Calculated properties

[r2SCAN on HSE06 geometries] monoclinic hafnium oxide, complex formed by a silicon-on-hafnium substitution and interstitial nitrogen, charge 0, spin 1/2, about C1 symmetry, nucleus: O with 1 N at 1.33 Å and 2 Hf at 2.14 to 2.15 Å, 1.33 Å from the atom with the most spin (remark: this charge is never the stable one; the sign means little, as η is near 1): nuclear quadrupole coupling constant of ¹⁷O = -10.9 MHz
[PBEsol (partly with r2SCAN force constants) + T-matrix and Boltzmann transport] bixbyite indium oxide in Ia-3, No. 206, silver-on-indium substitution, C2-symmetric In site, neutral, 1e20 defects/cm³, 300 K, relaxation-time approximation (remark: the same calculation in r2SCAN missed its lab check; the change in the bonds probably reaches beyond the atoms calculated): ν at 50% cumulative κL = 1.5 THz, phonon mean-free-path threshold below which 50% of heat conduction occurs = 120 nm
[HSE06 on r2SCAN geometries] a-InGaZnO (In:Ga:Zn = 1:3:6), O atom (bonded to 3 Zn; 3.63 Å from the defect) at an O vacancy (charge 0; the missing O was bonded to 1 Ga and 3 Zn; nearest metals Zn at 1.4 Å, Zn at 1.6 Å, Zn at 2.0 Å, Ga at 2.5 Å and Zn at 2.9 Å) (remark: such values missed their lab check; a learned potential made the glass): C_Q(¹⁷O) = 4.21 MHz
[transition-state theory on HSE06-D3(BJ)//r2SCAN+rVV10] Cl-terminated Si(001)-(2×1) under +1.5% biaxial strain, reaction Sn (second layer) + Si (top layer) → Sn (top layer) + Si (second layer) (direct exchange between the top two layers; the two bonded atoms swap places directly, with no adatom or vacancy to help), 2.44 nm² cell (remark: not checked against measurements): log10(k/s⁻¹) at 400 °C = -12.5, log10(k/s⁻¹) at 600 °C = -6.6, log10(k/s⁻¹) at 800 °C = -2.8, log10(k/s⁻¹) at 1000 °C = -0.2
[DLPNO-CCSD(T)/CBS//B3LYP-D4 plus ωB97M-V/SMD solvation with no outer waters and a literature proton hydration energy] protolytic equilibrium [Ga(OH)3(H2O)2] ⇌ H⁺ + [Ga(OH)4]⁻ + H2O in aqueous medium (remark: the same calculation in ωB97M-V/SMD missed its lab check; the method's mean absolute error on like measurements is 4.4 log units): negative base-10 logarithm of the acid dissociation constant at 25 °C = 2.4
[ωB97M-V//ωB97X-D3(BJ)] gas-phase ion-pair formation e⁻ + CoH(chd) → CoH⁻ + chd⁺ + e⁻, chd: 1,3-cyclohexadiene (remark: not checked against measurements; a ground state's spin is unsure): thermochemical onset at 0 K = 8.93 eV
[DD-PBE0] F on O's site in amorphous In-Ga-Zn oxide (In:Ga:Zn = 1:1:2), at an O site originally bonded to Ga at 1.90 Å, Zn at 2.08 Å, In at 2.09 Å, Zn at 2.25 Å, Fermi level at the conduction band minimum, against ½F2 and ½O2 (remark: a learned potential made the glass; not checked against measurements; one site in one model; includes a lasting rearrangement of the glass): defect formation energy, q = +1 = -0.10 eV
[transition-state theory on r2SCAN+rVV10] amorphous SiBCN with 8 at.% H (Si28B24N54C8H10 model), one CO molecule, at one cell's bottleneck, in a ring of 7 Si, 2 B and 9 N atoms, centred 1.65 Å from the nearest atom of the undisturbed glass, closest contact C to H 1.93 Å (remark: not checked against measurements; the glass is a bond-switching model; for the intact gas, which may also react with the glass; uncertain by an order of magnitude or more; a real film may be far more permeable): log₁₀[P/(mol m⁻¹ s⁻¹ Pa⁻¹)] (that cell, dilute gas, 200 °C) = -21.6, log₁₀[P/(mol m⁻¹ s⁻¹ Pa⁻¹)] (that cell, dilute gas, 400 °C) = -19.7
[r2SCAN] H at an O vacancy site in amorphous In Ga oxide with In and Ga in the atomic ratio 1:1, charge 0, with H bonded to Ga at 1.64 Å, In at 2.14 Å, and 2.49 Å from the nearest O (remark: a learned potential made the glass): net Bader charge of H = -0.49 e
[HSE06] wurtzite ZnO with Mg on 25% of the cation sites, with the dopants filling adjacent basal planes in turn, stress-free, Zn36Mg12O48 cell (remark: not checked against measurements): kt^2 = 10.3 %
[harmonic transition-state theory on r2SCAN+rVV10//rev-vdW-DF2] Ti(C2H4)Br3* → TiBr3* + C2H4* on Al-terminated γ-TiAl(110) (remark: the same calculation in rev-vdW-DF2 missed its lab check on barriers; the slab's lower magnetic state isn't used): log10(k1/s⁻¹), forward step, T = 200 °C = 6.4, log10(k1/s⁻¹), forward step, T = 300 °C = 7.6, log10(k1/s⁻¹), forward step, T = 400 °C = 8.5
[r2SCAN+rVV10//rev-vdW-DF2] Al(CH3)Cl2(ads) → AlCl2(ads) + CH3(ads) on mixed-terminated (Al/Sc) Al3Sc(111) (remark: the same calculation in rev-vdW-DF2 missed its lab check): forward activation barrier from the adsorbed reactant = 0.73 eV, energy of the activated complex relative to the reactant in the gas phase = -1.02 eV
[rev-vdW-DF2] CCHCHC adsorbed on Rh(111) precovered with 4.0 N per nm², 1.01 nm² cell: net Bader charge of the adsorbate = -0.45 e, work function change upon adsorption, ΔΦ = -0.64 eV, harmonic ν_max of the adsorbate = 3078 cm-1
[ωB97M-V//ωB97X-D3(BJ)] gas-phase reaction Al(CH3)3 + HOSiH2OSiH2OH → Al(OSiH2OSiH2OH)(CH3)2 + CH4, second reactant: a molecular model of a pair of neighbouring silanols; surface modeled: silica: Eckart κ(T) for the highest transition state at T = 100 °C = 1, Eckart κ(T) for the highest transition state at T = 200 °C = 1, Eckart κ(T) for the highest transition state at T = 300 °C = 1, Eckart κ(T) for the highest transition state at T = 400 °C = 1
[HISS] oxygen vacancy (V_O) close to the interface between amorphous HfO2 and amorphous In3GaZn2O8, 6.3 Å into the amorphous In3GaZn2O8 from interface 2, total charge 0, reaction: the O vacancy + H2 → 2 H on its cations (remark: one path at one site in one model; may include a change elsewhere in the stack; not checked against measurements): initial-state energy on the reaction path, measured from the bare neutral site and isolated H2 = 0.38 eV, ETS relative to neutral site + H2(g) = 1.13 eV, final-state energy on the reaction path, measured from the unreacted neutral site and isolated H2 = -0.16 eV
[CCSD(T)//ωB97X-D3(BJ)] gas-phase dissociative electron attachment e⁻ + AuMe(CNMe) → AuMe + CNMe⁻ (as loosely held pieces), CNMe: methyl isocyanide (remark: not checked against measurements): thermochemical onset at 0 K = 1.94 eV